DFT results

Compound	Symmetry	Method	Unit cell dimension a [Å]	Lattice constant c [Å]	Volumetric mass density [g/cm3]	Average nearest-neighbor distance ⟨d$_{NN}$⟩ [Å]	Smallest interatomic separation [Å]
Y$_2$SSe$_2$	P$\bar{6}$m2, no. 187	PBE	4.370	9.052	4.079	2.771	2.523